In3Cu8Sc [R3m] was studied in DFT (r2SCAN), where its electric field gradient (EFG) Vzz at scandium nuclei equals -0.99 ×10²¹ V/m², its EFG asymmetry (Sc) equals 0.00, its magnitude of the Sc quadrupole coupling constant equals 5.25 MHz and its highest nuclear quadrupole resonance frequency of scandium equals 1.12 MHz.
TaCrRa2O6 [Fm-3m] was studied in r²SCAN+U, where its electric field gradient (EFG) Vzz at tantalum nuclei equals -0.046 ×10²¹ V/m², its EFG asymmetry (Ta) equals 0.00, its magnitude of the Ta quadrupole coupling constant equals 3.51 MHz, its highest nuclear quadrupole resonance frequency of tantalum equals 0.751 MHz, its electric field gradient (EFG) Vzz at oxygen nuclei equals 5.25 ×10²¹ V/m² and its EFG asymmetry (O) equals 0.01.
ThCe2Sr3N6 [C2/m] was studied in DFT (r2SCAN), where its electric field gradient (EFG) Vzz at cerium nuclei equals 15.7 ×10²¹ V/m², its EFG asymmetry (Ce) equals 0.00, its electric field gradient (EFG) Vzz at thorium nuclei equals 41.9 ×10²¹ V/m², its EFG asymmetry (Th) equals 0.01, its magnitude of the Th quadrupole coupling constant equals 3151 MHz and its highest nuclear quadrupole resonance frequency of thorium equals 945 MHz.
Within DFT (r2SCAN), CuLi3F7 [Cm] is found to have an electric field gradient (EFG) Vzz at copper nuclei of -9.19 ×10²¹ V/m², an EFG asymmetry (Cu) of 0.02, a magnitude of the Cu quadrupole coupling constant of 48.9 MHz and a highest nuclear quadrupole resonance frequency of copper of 24.4 MHz.
Within DFT (r2SCAN), KCm2NbO6 [C2/m] is found to have an electric field gradient (EFG) Vzz at potassium nuclei of 2.30 ×10²¹ V/m², an EFG asymmetry (K) of 0.55, a magnitude of the K quadrupole coupling constant of 3.36 MHz, a highest nuclear quadrupole resonance frequency of potassium of 1.76 MHz, an electric field gradient (EFG) Vzz at niobium nuclei of 8.85 ×10²¹ V/m² and an EFG asymmetry (Nb) of 0.04.
Ba8InGa2 [C2/m] was studied in DFT (r2SCAN), where its electric field gradient (EFG) Vzz at indium nuclei equals 3.31 ×10²¹ V/m², its EFG asymmetry (In) equals 0.48, its magnitude of the In quadrupole coupling constant equals 61.7 MHz, its highest nuclear quadrupole resonance frequency of indium equals 10.1 MHz, its electric field gradient (EFG) Vzz at gallium nuclei equals -3.99 ×10²¹ V/m² and its EFG asymmetry (Ga) equals 0.68.
Within r²SCAN+rVV10, AuRbS3 [C2/c] is found to have an electric field gradient (EFG) Vzz at rubidium nuclei of 2.84 ×10²¹ V/m², an EFG asymmetry (Rb) of 0.20, a magnitude of the Rb quadrupole coupling constant of 9.17 MHz and a highest nuclear quadrupole resonance frequency of rubidium of 4.62 MHz.
Within r²SCAN+rVV10, Cd3PCl3 [P-3m1] is found to have an electric field gradient (EFG) Vzz at phosphorus nuclei of 2.27 ×10²¹ V/m², an EFG asymmetry (P) of 0.00, an electric field gradient (EFG) Vzz at chlorine nuclei of 7.36 ×10²¹ V/m², an EFG asymmetry (Cl) of 0.98, a magnitude of the Cl quadrupole coupling constant of 14.5 MHz and a highest nuclear quadrupole resonance frequency of chlorine of 8.34 MHz.
Within DFT (r2SCAN), ZnSrBa2 [P4mm] is found to have an electric field gradient (EFG) Vzz at strontium nuclei of 1.70 ×10²¹ V/m², an EFG asymmetry (Sr) of 0.00, a magnitude of the Sr quadrupole coupling constant of 12.5 MHz, a highest nuclear quadrupole resonance frequency of strontium of 2.08 MHz, an electric field gradient (EFG) Vzz at zinc nuclei of 1.24 ×10²¹ V/m² and an EFG asymmetry (Zn) of 0.00.
Within DFT (r2SCAN), Ag4RuY5 [P4/mmm] is found to have an electric field gradient (EFG) Vzz at ruthenium nuclei of 1.40 ×10²¹ V/m², an EFG asymmetry (Ru) of 0.00, a magnitude of the Ru quadrupole coupling constant of 15.6 MHz and a highest nuclear quadrupole resonance frequency of ruthenium of 4.67 MHz.
Within r²SCAN+rVV10, ZrSc3Na3Te8 [R-3m] is found to have an electric field gradient (EFG) Vzz at sodium nuclei of -0.104 ×10²¹ V/m², an EFG asymmetry (Na) of 0.71, a magnitude of the Na quadrupole coupling constant of 0.263 MHz, a highest nuclear quadrupole resonance frequency of sodium of 0.142 MHz, an electric field gradient (EFG) Vzz at scandium nuclei of -0.70 ×10²¹ V/m² and an EFG asymmetry (Sc) of 0.45.
Within r²SCAN+rVV10, K4Br2ClF [Imma] is found to have an electric field gradient (EFG) Vzz at chlorine nuclei of 1.61 ×10²¹ V/m², an EFG asymmetry (Cl) of 0.60, a magnitude of the Cl quadrupole coupling constant of 3.18 MHz, a highest nuclear quadrupole resonance frequency of chlorine of 1.68 MHz, an electric field gradient (EFG) Vzz at fluorine nuclei of 0.76 ×10²¹ V/m² and an EFG asymmetry (F) of 0.28.
Within DFT (r2SCAN), Pd8SbTe2 [C2/m] is found to have an electric field gradient (EFG) Vzz at antimony nuclei of -5.91 ×10²¹ V/m², an EFG asymmetry (Sb) of 0.78, a magnitude of the Sb quadrupole coupling constant of 77.6 MHz, a highest nuclear quadrupole resonance frequency of antimony of 21.3 MHz, an electric field gradient (EFG) Vzz at tellurium nuclei of -6.43 ×10²¹ V/m² and an EFG asymmetry (Te) of 0.15.
GaScGe [Cmmm] was studied in DFT (r2SCAN), where its electric field gradient (EFG) Vzz at scandium nuclei equals 0.91 ×10²¹ V/m², its EFG asymmetry (Sc) equals 0.55, its magnitude of the Sc quadrupole coupling constant equals 4.84 MHz, its highest nuclear quadrupole resonance frequency of scandium equals 1.01 MHz, its electric field gradient (EFG) Vzz at germanium nuclei equals 14.6 ×10²¹ V/m² and its EFG asymmetry (Ge) equals 0.58.
Cu3CrP4O16 [Pm] was studied in r²SCAN+U, where its electric field gradient (EFG) Vzz at chromium nuclei equals 11.4 ×10²¹ V/m², its EFG asymmetry (Cr) equals 1, its magnitude of the Cr quadrupole coupling constant equals 41.3 MHz and its highest nuclear quadrupole resonance frequency of chromium equals 23.8 MHz.
Within r²SCAN+rVV10, C7H5CuN5O3 [P-1] is found to have an electric field gradient (EFG) Vzz at copper nuclei of -14.5 ×10²¹ V/m², an EFG asymmetry (Cu) of 0.18, a magnitude of the Cu quadrupole coupling constant of 76.9 MHz and a highest nuclear quadrupole resonance frequency of copper of 38.6 MHz.